Computed values

HSE06 on r2SCAN geometries run on amorphous Ga-Zn-O with Ga:Zn = 1:1, O atom (bonded to 2 Ga and 1 Zn; 2.20 Å from the defect) at an O vacancy holding one H (charge -1; as H on metal; the missing O was bonded to 2 Ga and 2 Zn; nearest metals Ga at 1.1 Å, Ga at 1.7 Å, Zn at 2.3 Å, Zn at 2.4 Å and Zn at 3.5 Å) (remark: such values missed their lab check; a learned potential made the glass; metals trap two of the electrons) finished: ¹⁷O QCC (C_Q) = 5.88 MHz
LAK on r2SCAN geometries run on amorphous phase of In-Ga-Zn-O with 10:1:1 cation stoichiometry, O atom (bonded to 3 In and 1 Zn; 2.41 Å from the defect) at an O vacancy with one H 2.3 Å away (charge -1; as H on metal; the missing O was bonded to 3 In; the metals nearest to the vacant site are In at 1.5 Å, In at 1.9 Å, In at 2.3 Å, In at 3.1 Å and In at 3.5 Å) (remark: such values missed their lab check; a learned potential made the glass; it may ionize in a larger cell; metals trap two of the electrons, and in HSE06 such forms are almost never as stable as charge +1) finished: ¹⁷O QCC (C_Q) = -1.50 MHz
HSE06 on r2SCAN geometries run on amorphous Ga-Zn-O with Ga:Zn = 1:2, O atom (bonded to 4 Zn; 3.74 Å from the defect) at an O vacancy (charge +2; the missing O was bonded to 1 Ga and 3 Zn; nearest metals Ga at 2.1 Å, Zn at 2.3 Å, Zn at 2.4 Å, Zn at 2.5 Å and Zn at 3.2 Å) (remark: such values missed their lab check; a learned potential made the glass) finished: ¹⁷O QCC (C_Q) = 2.58 MHz
r2SCAN run on amorphous In-Zn-O with In:Zn = 2:1, O atom (bonded to 2 In and 2 Zn at 2.00 to 2.16 Å), defect-free, melt-quenched sample 8 (remark: such values missed their lab check; a learned potential made the glass) finished: ¹⁷O QCC (C_Q) = -3.50 MHz, quadrupolar asymmetry = 0.54
HSE06 on r2SCAN geometries run on amorphous In-Zn oxide (In:Zn = 1:5), O atom (neighbours Zn at 1.92 Å (which has 3 O), Zn at 1.94 Å (4 O), In at 2.13 Å (6 O); 3.17 Å from the defect) at interstitial H (charge -1; as H on metal; nearest metals Zn at 1.7 Å, Zn at 1.7 Å, Zn at 1.7 Å, Zn at 3.3 Å and Zn at 3.4 Å) (remark: such values missed their lab check; a learned potential made the glass; usually not the lowest form at this charge) finished: ¹⁷O QCC (C_Q) = -2.00 MHz, quadrupolar asymmetry = 0.76
HSE06 on r2SCAN geometries run on amorphous phase of In-Ga-Zn-O with 1:3:6 cation stoichiometry, O atom (bonded to 2 Ga and 1 Zn at 1.82 to 2.02 Å), defect-free, melt-quenched sample 8 (remark: such values missed their lab check; a learned potential made the glass) finished: ¹⁷O QCC (C_Q) = 5.96 MHz
LAK on r2SCAN geometries run on amorphous In-Zn-O with In:Zn = 1:3, O atom (bonded to 4 Zn; 2.69 Å from the defect) at interstitial H (charge +1; as a hydroxyl; nearest metals Zn at 2.3 Å, Zn at 2.5 Å, Zn at 2.5 Å, Zn at 2.5 Å and In at 2.6 Å) (remark: such values missed their lab check; a learned potential made the glass) finished: ¹⁷O QCC (C_Q) = -2.24 MHz
r2SCAN run on amorphous In-Ga-O with In:Ga = 3:1, O atom (bonded to 3 In; 2.76 Å from the defect) at interstitial H (charge +1; as a hydroxyl; nearest metals In at 2.4 Å, In at 2.4 Å, In at 2.8 Å, In at 2.9 Å and In at 2.9 Å) (remark: such values missed their lab check; a learned potential made the glass) finished: ¹⁷O QCC (C_Q) = 3.26 MHz, quadrupolar asymmetry = 0.61
r2SCAN run on amorphous phase of In-Ga-Zn-O with 1:3:2 cation stoichiometry, O atom (bonded to 3 Ga; 3.63 Å from the defect) at interstitial H (charge -1; as a hydroxyl; nearest metals Zn at 2.4 Å, Ga at 2.4 Å, In at 2.7 Å, Zn at 2.8 Å and Zn at 2.8 Å) (remark: such values missed their lab check; a learned potential made the glass; metals trap two of the electrons, and in HSE06 such forms are almost never as stable as charge +1) finished: ¹⁷O QCC (C_Q) = 4.88 MHz, quadrupolar asymmetry = 0.62
LAK on r2SCAN geometries run on amorphous In-Zn-O with In:Zn = 1:2, O atom (bonded to 1 In and 3 Zn; 3.66 Å from the defect) at interstitial H (charge +1; as a hydroxyl; nearest metals Zn at 2.4 Å, Zn at 2.4 Å, Zn at 2.5 Å, Zn at 2.6 Å and In at 2.6 Å) (remark: such values missed their lab check; a learned potential made the glass; the sign means little, as η is near 1) finished: ¹⁷O QCC (C_Q) = -0.99 MHz
LAK on r2SCAN geometries run on amorphous phase of In-Ga-Zn-O with 1:1:2 cation stoichiometry, O atom (bonded to 1 In, 1 Ga and 1 Zn; 2.82 Å from the defect) at an O vacancy with one H 4.8 Å away (charge -1; as H on metal; the missing O was bonded to 1 In and 2 Zn; the metals nearest to the vacant site are In at 1.4 Å, Zn at 2.0 Å, Zn at 2.5 Å, Zn at 3.1 Å and Zn at 3.3 Å) (remark: such values missed their lab check; a learned potential made the glass; metals trap two of the electrons, and in HSE06 such forms are almost never as stable as charge +1) finished: ¹⁷O QCC (C_Q) = -4.38 MHz
HSE06 on r2SCAN geometries run on amorphous Ga-Zn-O with Ga:Zn = 2:1, O atom (bonded to 3 Ga at 1.83 to 1.98 Å), defect-free, melt-quenched sample 8 (remark: such values missed their lab check; a learned potential made the glass) finished: ¹⁷O QCC (C_Q) = 4.62 MHz
r2SCAN run on amorphous phase of In-Ga-Zn-O with 3:1:1 cation stoichiometry, O atom (bonded to 2 In, 1 Ga and 1 Zn; 3.99 Å from the defect) at interstitial H (charge -1; as a hydroxyl; nearest metals In at 2.7 Å, In at 2.7 Å, In at 2.7 Å, In at 2.8 Å and Ga at 3.1 Å) (remark: such values missed their lab check; a learned potential made the glass; metals trap two of the electrons, and in HSE06 such forms are almost never as stable as charge +1; includes a lasting rearrangement of the glass) finished: ¹⁷O QCC (C_Q) = 1.66 MHz, quadrupolar asymmetry = 0.20
LAK on r2SCAN geometries run on amorphous In-Ga-O with In:Ga = 1:2, O atom (bonded to 1 In and 2 Ga; 3.34 Å from the defect) at an O vacancy (charge 0; the missing O was bonded to 3 Ga; nearest metals Ga at 1.5 Å, Ga at 1.6 Å, Ga at 2.6 Å, In at 3.1 Å and Ga at 3.4 Å) (remark: such values missed their lab check; a learned potential made the glass) finished: ¹⁷O QCC (C_Q) = 5.03 MHz
r2SCAN run on amorphous phase of In-Ga-Zn-O with 3:2:1 cation stoichiometry, O atom (bonded to 3 In and 1 Ga; 3.99 Å from the defect) at interstitial H (charge +1; as a hydroxyl; nearest metals Ga at 2.3 Å, Zn at 2.5 Å, Ga at 2.7 Å, In at 2.7 Å and Ga at 3.0 Å) (remark: such values missed their lab check; a learned potential made the glass) finished: ¹⁷O QCC (C_Q) = 2.93 MHz, quadrupolar asymmetry = 0.83
r2SCAN run on amorphous Ga-Zn oxide (Ga:Zn = 5:1), O atom (bonded to 3 Ga; 2.93 Å from the defect) at an O vacancy holding one H (charge +1; as H on metal; the missing O was bonded to 3 Ga; nearest metals Ga at 1.7 Å, Ga at 2.3 Å, Ga at 2.5 Å, Ga at 2.9 Å and Ga at 3.3 Å) (remark: such values missed their lab check; a learned potential made the glass) finished: ¹⁷O QCC (C_Q) = 4.98 MHz, quadrupolar asymmetry = 0.39